{"compound": "V at an Cu site in a-Cu50Ta50", "system": "arithmetic mean over sites", "method": "RPBE on r2SCAN geometries", "remark": "the same calculation in r2SCAN missed its lab check; a learned potential made the glass; only 1 site gave a value; sites were chosen for an easy hop of the host's atom", "activation energy of the vacancy hop relative to Cu's own (barrier difference less binding) [eV]": 0.09}